Within r2SCAN, Zr3Si21N32 in P-6 is found to have a density of 3.59 g/cm3, an E_hull (compound itself excluded from the hull) of 71 meV/atom and a crystal binding energy relative to isolated atoms of 6.07 eV per atom.

Within r2SCAN, Sc2Hf2C3N in R-3m is found to have an enthalpy of formation of -1.2 eV per atom.